gaseous BMeCl2, name: dichloro(methyl)borane; binary-encounter-Bethe (BEB) theory on Hartree-Fock orbitals with an ωB97M-V threshold (remark: this method missed its lab check); maximum total electron-impact ionization cross section 10.5 Å²